Computed values

SC16 gallium monoarsenide | r²SCAN + SOC (remark: The undoped crystal's own electrons and holes change the coefficient by 10 μV/K or more up to 10¹⁹ per cm³ at 300 K, up to 10¹⁹ at 600 K and up to 10²⁰ at 900 K, and the second set's often at heavier doping and lower temperature too. Those values, of which some even have their sign reversed, hang on the gap, and on giving electrons and holes the same relaxation time. r2SCAN can close a real gap) | number density of carriers of each sign without doping at 300 K: 1.3e+18 per cm³ | number density of carriers of each sign without doping at 600 K: 4.8e+18 per cm³ | number density of carriers of each sign without doping at 900 K: 1.3e+19 per cm³
GaLi in Fd3̄m, No. 227 | HSE06 + SOC | number density of carriers of each sign without doping at 300 K: 1.9e+20 per cm³ | number density of carriers of each sign without doping at 600 K: 2.4e+20 per cm³ | number density of carriers of each sign without doping at 900 K: 3.1e+20 per cm³
Ca₅As₄ in Cmce, No. 64 | r²SCAN + SOC (remark: The undoped crystal's own electrons and holes change the coefficient by 10 μV/K or more up to 10¹⁹ per cm³ at 600 K and up to 10²⁰ at 900 K, and the second set's often at heavier doping and lower temperature too. Those values, of which some even have their sign reversed, hang on the gap, and on giving electrons and holes the same relaxation time. r2SCAN usually makes a gap too narrow. HSE06 gives these bands a gap of 0.80 eV) | number density of carriers of each sign without doping at 300 K: 7.4e+15 per cm³ | number density of carriers of each sign without doping at 600 K: 2.2e+18 per cm³ | number density of carriers of each sign without doping at 900 K: 1.8e+19 per cm³
MoYN₃ in Ama2, No. 40 | r²SCAN + SOC (remark: The undoped crystal's own electrons and holes change the coefficient by 10 μV/K or more up to 10¹⁸ per cm³ at 900 K, and the second set's often at heavier doping and lower temperature too. Those values hang on the gap, and on giving electrons and holes the same relaxation time. r2SCAN usually makes a gap too narrow. HSE06 gives these bands a gap of 1.98 eV) | number density of carriers of each sign without doping at 600 K: 1.3e+15 per cm³ | number density of carriers of each sign without doping at 900 K: 1.4e+17 per cm³
Ca3BiP in Pnma | r²SCAN + SOC (remark: The undoped crystal's own electrons and holes change the coefficient by 10 μV/K or more up to 10¹⁸ per cm³ at 900 K, and the second set's often at heavier doping and lower temperature too. Those values hang on the gap, and on giving electrons and holes the same relaxation time. r2SCAN usually makes a gap too narrow. HSE06 gives these bands a gap of 1.12 eV) | number density of carriers of each sign without doping at 600 K: 7.9e+14 per cm³ | number density of carriers of each sign without doping at 900 K: 8.1e+16 per cm³
Cu2WSe4 in I-42m | r²SCAN + SOC (remark: The undoped crystal's own electrons and holes change the coefficient by 10 μV/K or more up to 10¹⁸ per cm³ at 900 K, and the second set's often at heavier doping and lower temperature too. Those values hang on the gap, and on giving electrons and holes the same relaxation time. r2SCAN usually makes a gap too narrow. HSE06 gives these bands a gap of 1.89 eV) | number density of carriers of each sign without doping at 900 K: 1.3e+17 per cm³
Ag₃SiP₇ in P2₁/m, No. 11 | r²SCAN + SOC (remark: The undoped crystal's own electrons and holes change the coefficient by 10 μV/K or more up to 10¹⁸ per cm³ at 600 K and up to 10¹⁹ at 900 K, and the second set's often at heavier doping and lower temperature too. Those values hang on the gap, and on giving electrons and holes the same relaxation time. r2SCAN usually makes a gap too narrow. HSE06 gives these bands a gap of 0.96 eV) | number density of carriers of each sign without doping at 300 K: 2.4e+14 per cm³ | number density of carriers of each sign without doping at 600 K: 2.4e+17 per cm³ | number density of carriers of each sign without doping at 900 K: 3.4e+18 per cm³
NbNaN₂ in R3̄m, No. 166 | HSE06 + SOC | number density of carriers of each sign without doping at 900 K: 1.3e+15 per cm³
IrSiS in P21/c | r²SCAN + SOC (remark: The undoped crystal's own electrons and holes change the coefficient by 10 μV/K or more up to 10¹⁸ per cm³ at 900 K, and the second set's often at heavier doping and lower temperature too. Those values hang on the gap, and on giving electrons and holes the same relaxation time. r2SCAN usually makes a gap too narrow. HSE06 gives these bands a gap of 1.75 eV) | number density of carriers of each sign without doping at 600 K: 1.1e+15 per cm³ | number density of carriers of each sign without doping at 900 K: 1.3e+17 per cm³
Ga₄HgAs₄Se in R3m, No. 160 | HSE06 + SOC | number density of carriers of each sign without doping at 600 K: 9e+14 per cm³ | number density of carriers of each sign without doping at 900 K: 3.7e+16 per cm³
diindium pentatelluride(I) | HSE06 + SOC | number density of carriers of each sign without doping at 600 K: 5.2e+14 per cm³ | number density of carriers of each sign without doping at 900 K: 6.1e+16 per cm³
MgBa₂SbAs in Cmc2₁, No. 36 | r²SCAN + SOC (remark: The undoped crystal's own electrons and holes change the coefficient by 10 μV/K or more up to 10¹⁸ per cm³ at 900 K, and the second set's often at heavier doping and lower temperature too. Those values hang on the gap, and on giving electrons and holes the same relaxation time. r2SCAN usually makes a gap too narrow. HSE06 gives these bands a gap of 1.24 eV) | number density of carriers of each sign without doping at 600 K: 1.4e+15 per cm³ | number density of carriers of each sign without doping at 900 K: 9.3e+16 per cm³
LaSr₃P₃ in P2₁3, No. 198 | r²SCAN + SOC | number density of carriers of each sign without doping at 900 K: 2e+16 per cm³
AuKSe₂ in P4/mbm, No. 127 | HSE06 + SOC | number density of carriers of each sign without doping at 900 K: 2.2e+16 per cm³
TaCu₂AgS₄ in P4̄2m, No. 111 | r²SCAN + SOC | number density of carriers of each sign without doping at 900 K: 1.1e+15 per cm³
BeGeAsP in I2₁2₁2₁, No. 24 | r²SCAN + SOC (remark: The undoped crystal's own electrons and holes change the coefficient by 10 μV/K or more up to 10¹⁸ per cm³ at 900 K, and the second set's often at heavier doping and lower temperature too. Those values hang on the gap, and on giving electrons and holes the same relaxation time. r2SCAN usually makes a gap too narrow. HSE06 gives these bands a gap of 1.32 eV) | number density of carriers of each sign without doping at 600 K: 4.9e+15 per cm³ | number density of carriers of each sign without doping at 900 K: 2.1e+17 per cm³
Sr2AgBi in Fm-3m | r²SCAN + SOC (remark: The undoped crystal's own electrons and holes change the coefficient by 10 μV/K or more up to 10¹⁹ per cm³ at 300 K, up to 10²⁰ at 600 K and up to 10²⁰ at 900 K, and the second set's often at heavier doping and lower temperature too. Those values, of which some even have their sign reversed, hang on the gap, and on giving electrons and holes the same relaxation time. r2SCAN usually makes a gap too narrow. HSE06 gives these bands a gap of 0.04 eV) | number density of carriers of each sign without doping at 300 K: 4.3e+18 per cm³ | number density of carriers of each sign without doping at 600 K: 2.4e+19 per cm³ | number density of carriers of each sign without doping at 900 K: 6.6e+19 per cm³
CrSr₃N₃ in P6₃/m, No. 176 | r²SCAN + SOC (remark: The undoped crystal's own electrons and holes change the coefficient by 10 μV/K or more up to 10²⁰ per cm³ at 300 K, up to 10²¹ at 600 K and up to 10²¹ at 900 K, and the second set's often at heavier doping and lower temperature too. Those values, of which some even have their sign reversed, hang on the overlap, and on giving electrons and holes the same relaxation time. r2SCAN can close a real gap. HSE06 gives these bands no gap) | number density of carriers of each sign without doping at 300 K: 2.3e+20 per cm³ | number density of carriers of each sign without doping at 600 K: 3.1e+20 per cm³ | number density of carriers of each sign without doping at 900 K: 4.1e+20 per cm³
SnHg₂Se₄ in I4̄, No. 82 | r²SCAN + SOC (remark: The undoped crystal's own electrons and holes change the coefficient by 10 μV/K or more up to 10¹⁸ per cm³ at 600 K and up to 10¹⁹ at 900 K, and the second set's often at heavier doping and lower temperature too. Those values, of which some even have their sign reversed, hang on the gap, and on giving electrons and holes the same relaxation time. r2SCAN usually makes a gap too narrow. HSE06 gives these bands a gap of 0.91 eV) | number density of carriers of each sign without doping at 300 K: 1.8e+14 per cm³ | number density of carriers of each sign without doping at 600 K: 8.5e+16 per cm³ | number density of carriers of each sign without doping at 900 K: 9.7e+17 per cm³
GaAgTeSe in I2₁2₁2₁, No. 24 | r²SCAN + SOC (remark: The undoped crystal's own electrons and holes change the coefficient by 10 μV/K or more up to 10¹⁸ per cm³ at 900 K, and the second set's often at heavier doping and lower temperature too. Those values hang on the gap, and on giving electrons and holes the same relaxation time. r2SCAN usually makes a gap too narrow. HSE06 gives these bands a gap of 1.18 eV) | number density of carriers of each sign without doping at 600 K: 1.1e+16 per cm³ | number density of carriers of each sign without doping at 900 K: 2.5e+17 per cm³
HfInAgS₄ in Imma, No. 74 | HSE06 + SOC | number density of carriers of each sign without doping at 900 K: 6e+15 per cm³
SnSe5 in C2/m | HSE06 + SOC | number density of carriers of each sign without doping at 600 K: 3.8e+16 per cm³ | number density of carriers of each sign without doping at 900 K: 9.7e+17 per cm³
GST-124 (GeSb₂Te₄) in R3m, No. 160 | r²SCAN + SOC (remark: The undoped crystal's own electrons and holes change the coefficient by 10 μV/K or more up to 10¹⁹ per cm³ at 300 K, up to 10²⁰ at 600 K and up to 10²⁰ at 900 K, and the second set's often at heavier doping and lower temperature too. Those values hang on the overlap, and on giving electrons and holes the same relaxation time. r2SCAN can close a real gap. HSE06 gives these bands no gap) | number density of carriers of each sign without doping at 300 K: 1e+19 per cm³ | number density of carriers of each sign without doping at 600 K: 2.7e+19 per cm³ | number density of carriers of each sign without doping at 900 K: 5.9e+19 per cm³
CuS₂F in C222₁, No. 20 | HSE06 + SOC | number density of carriers of each sign without doping at 300 K: 5.3e+20 per cm³ | number density of carriers of each sign without doping at 600 K: 5.5e+20 per cm³ | number density of carriers of each sign without doping at 900 K: 5.9e+20 per cm³
bismuth oxytelluride (Bi₂O₂Te) in I4/mmm, No. 139 | HSE06 + SOC | number density of carriers of each sign without doping at 300 K: 6.5e+18 per cm³ | number density of carriers of each sign without doping at 600 K: 2.7e+19 per cm³ | number density of carriers of each sign without doping at 900 K: 5.8e+19 per cm³
CdGeAsP in Cc, No. 9 | HSE06 + SOC | number density of carriers of each sign without doping at 600 K: 2e+14 per cm³ | number density of carriers of each sign without doping at 900 K: 1.5e+16 per cm³
ZnAg₂GeTe₄ in I4̄, No. 82 | r²SCAN + SOC (remark: The undoped crystal's own electrons and holes change the coefficient by 10 μV/K or more up to 10¹⁹ per cm³ at 600 K and up to 10¹⁹ at 900 K, and the second set's often at heavier doping and lower temperature too. Those values, of which some even have their sign reversed, hang on the gap, and on giving electrons and holes the same relaxation time. r2SCAN usually makes a gap too narrow. HSE06 gives these bands a gap of 0.72 eV) | number density of carriers of each sign without doping at 300 K: 1.2e+16 per cm³ | number density of carriers of each sign without doping at 600 K: 1e+18 per cm³ | number density of carriers of each sign without doping at 900 K: 7.3e+18 per cm³
PdBaTe in I4₁md, No. 109 | HSE06 + SOC | number density of carriers of each sign without doping at 600 K: 7.2e+15 per cm³ | number density of carriers of each sign without doping at 900 K: 4.5e+17 per cm³
Ag2CdSnSeS3 in Cm | HSE06 + SOC | number density of carriers of each sign without doping at 600 K: 3.6e+14 per cm³ | number density of carriers of each sign without doping at 900 K: 3.2e+16 per cm³
Sn2As2Te5 in P-3m1 | HSE06 + SOC | number density of carriers of each sign without doping at 300 K: 5.6e+17 per cm³ | number density of carriers of each sign without doping at 600 K: 1e+19 per cm³ | number density of carriers of each sign without doping at 900 K: 3.7e+19 per cm³
Bi2Se2S in R3m | r²SCAN + SOC (remark: The undoped crystal's own electrons and holes change the coefficient by 10 μV/K or more up to 10¹⁸ per cm³ at 300 K, up to 10¹⁹ at 600 K and up to 10²⁰ at 900 K, and the second set's often at heavier doping and lower temperature too. Those values, of which some even have their sign reversed, hang on the gap, and on giving electrons and holes the same relaxation time. r2SCAN usually makes a gap too narrow. HSE06 gives these bands a gap of 0.38 eV) | number density of carriers of each sign without doping at 300 K: 5.8e+16 per cm³ | number density of carriers of each sign without doping at 600 K: 2.4e+18 per cm³ | number density of carriers of each sign without doping at 900 K: 1.3e+19 per cm³
Bi₄Sc₂Sr₃ in C2/m, No. 12 | r²SCAN + SOC (remark: The undoped crystal's own electrons and holes change the coefficient by 10 μV/K or more up to 10¹⁸ per cm³ at 300 K, up to 10²⁰ at 600 K and up to 10²⁰ at 900 K, and the second set's often at heavier doping and lower temperature too. Those values hang on the gap, and on giving electrons and holes the same relaxation time. r2SCAN usually makes a gap too narrow. HSE06 gives these bands a gap of 0.49 eV) | number density of carriers of each sign without doping at 300 K: 8.9e+17 per cm³ | number density of carriers of each sign without doping at 600 K: 2.9e+19 per cm³ | number density of carriers of each sign without doping at 900 K: 1.2e+20 per cm³